Calculated properties

Crystal; Symmetry; Method; net spin moment [μB per atom]
Ni2ZrTe2; P-3m1; PBE; 0.00